Computed values

| Formula | Case | Theory | Remark | Relaxation energy in charge state 0, from the equilibrium geometry of charge state -1 [eV] | Huang–Rhys factor in charge state 0, starting from the geometry of charge state -1 | Effective harmonic phonon energy of the q = 0 potential energy curve in the 0/-1 configuration coordinate diagram [meV] | Relaxation energy in charge state -1, from the equilibrium geometry of charge state 0 [eV] | Huang–Rhys factor in charge state -1, starting from the geometry of charge state 0 | Effective harmonic phonon energy of the q = -1 potential energy curve in the 0/-1 configuration coordinate diagram [meV] |
|---|---|---|---|---|---|---|---|---|---|
| Si | nitrogen–oxygen complex (N_i–O_i), net spin 1 μB at charge 0 and 0 μB at charge -1 | DD-r2SCAN | one charge is never the lowest (negative U); such values missed their lab check | 0.22 | 11 | 20 | 0.18 | 9.0 | 19 |